First-principles data

r2SCAN meta-GGA predicts that Ni$_{3}$MnGe$_{2}$ (P6$_{3}$/mmc) has a spectral width of the indefinite-permittivity range of 0.00 eV and a mean imaginary dielectric constant ε₂ due to interband transitions at wavelengths of 800 to 2500 nm of 32.
r2SCAN meta-GGA predicts that ZrNi2Ga4 (Pnma) has an average QTAIM charge of Zr of 1.51 e, an average QTAIM charge of Ni of -0.74 e and an average QTAIM charge of Ga of -0.01 e.
r2SCAN+U predicts that V$_{2}$Cr$_{3}$Mn$_{3}$O$_{16}$ (P1) has a J$_{s}$ of 0.79 T.
HSE06 hybrid DFT predicts that BaGeP$_{2}$ (C2/c) has a calculated E$_{g}$ (direct) of 1.46 eV and a calculated band gap with SOC of 1.42 eV.
r2SCAN meta-GGA predicts that Al$_{3}$Ir$_{2}$Co (P4/mmm) has a volume scaling exponent of the magnetic moment of 2.42 and a bulk modulus of 227 GPa.
r2SCAN meta-GGA predicts that Pt$_{2}$Pd$_{2}$IrFe$_{2}$ (C2/m) has a product of resistivity and electron mean free path along the least favourable axis of 15.9 ×10⁻¹⁶ Ω m² and a degree of transport spin polarisation of 39 %.
r2SCAN meta-GGA predicts that Sn$_{4}$GaIn (Immm) (remark: elastically unstable) has an elastic constant C$_{11}$ of 64.3 GPa, an elastic constant C$_{12}$ of 21.5 GPa, an elastic constant C$_{13}$ of 53.0 GPa, an elastic constant C$_{22}$ of 96.1 GPa, an elastic constant C$_{23}$ of 32.9 GPa and an elastic constant C$_{33}$ of 65.1 GPa.
r2SCAN+rVV10 predicts that C$_{17}$H$_{15}$N$_{3}$ (P-1) has a calculated VBM–CBM gap of 2.25 eV.
r2SCAN meta-GGA predicts that Ga$_{3}$RuLa$_{3}$Ge$_{2}$ (P-62m) has a product of resistivity and electron mean free path along the least favourable axis of 37.4 ×10⁻¹⁶ Ω m².
r2SCAN+U gives Ce$_{2}$Na$_{2}$Cl$_{7}$ (Imm2) an electron effective mass along c of 49 m0.
r2SCAN meta-GGA gives Zn$_{2}$TiSc (P4/mmm) an enthalpy of formation of -0.31 eV/atom.
r2SCAN meta-GGA predicts that VHfSi (Pnma) has an enthalpy of formation of -0.76 eV/atom.